First-principles data

amorphous InGaZnO4 (cooled at 270 K/ps), O atom (bonded to 1 In, 1 Ga and 2 Zn at 1.93 to 2.20 Å), defect-free, quenched sample 7
functional: r2SCAN with semicore states
remark: such values missed their lab check; a learned potential made the glass
C_Q(¹⁷O): 4.31 MHz